Simulation summary

m-hafnia, lithium interstitial neighboring magnesium at the hafnium position, charge 0, spin 1/2, about C1 symmetry, nucleus: Hf with 7 O at 2.08 to 2.25 Å, 2.25 Å from the atom with the most spin by PBEsol on HSE06 geometries (remark: this charge is never the stable one; the isotropic part lacks core polarization) => ¹⁷⁷Hf Fermi contact hyperfine interaction -10.7 MHz, ¹⁷⁷Hf anisotropic hyperfine parameter b (A∥ = a + 2b) -0.40 MHz